Computed values

| compound | symmetry | method | result |
|---|---|---|---|
| Na3CrF6 | Fm-3m, no. 225 | r²SCAN+U | theoretical least direct gap 4.21 eV |
| SrHF | Pnma, no. 62 | DFT-HSE06 | theoretical least direct gap 5.85 eV |
| ThO(CO3) | Amm2 | DFT-HSE06 | theoretical least direct gap 6.61 eV; density 7.29 g/cm³ |
| SrLaAlO4 | I4mm | DFT-HSE06 | theoretical least direct gap 4.77 eV |
| NaLiBeF4 | Pnma | DFT-HSE06 | theoretical least direct gap 9.98 eV |
| ZrBrCl | P-3m1, no. 164 | DFT-HSE06 | theoretical least direct gap 1.91 eV |
| K2LuScS4 | R-3m, no. 166 | DFT-HSE06 | theoretical least direct gap 3.71 eV; density 3.69 g/cm³; energy above competing phases 6 meV/atom |
| CsCuO | Cmcm | DFT-HSE06 | theoretical least direct gap 2.26 eV |
| CsZnF3 | P63/mmc, no. 194 | DFT-HSE06 | theoretical least direct gap 7.28 eV |
| PbHfS3 | R3c, no. 161 | DFT-HSE06 | theoretical least direct gap 2.14 eV |
| Rb2SbCl5 | I4mm, no. 107 | DFT-HSE06 | theoretical least direct gap 4.43 eV; theoretical band gap with spin-orbit coupling 4.05 eV |
| Y2O2(O2) | C2/m, no. 12 | DFT-HSE06 | theoretical least direct gap 4.31 eV |
| GePSe | C2, no. 5 | DFT-HSE06 | theoretical least direct gap 2.44 eV |
| Ag2SeO4 | Fddd, no. 70 | DFT-HSE06 | theoretical least direct gap 2.54 eV; density 5.55 g/cm³; energy above competing phases -67 meV/atom |
| LiPHF5 | P-1, no. 2 | DFT-HSE06 | theoretical least direct gap 10.21 eV |
| YBi(BO3)2 | R32, no. 155 | DFT-HSE06 | theoretical least direct gap 5.22 eV |